At the rev-vdW-DF2 level, the band of the wag of CH2 bonded to C and Si (one mode per cell) at the reacting site after the step O-H* + O-Si(nPr)Cl2* → (O)2Si(nPr)Cl* + HCl (earlier: Si(nPr)Cl3 binds at O-H and loses Cl as HCl) on amorphous SiO<sub>2</sub> slab bearing 4.1 OH per square nanometer of surface (1.5 nm² surface cell) (remark: not checked against measurements; one small patch, and a learned potential made the glass; the product may have lower forms) shows an infrared intensity (per cell, field normal to the surface) of 5.9 km/mol.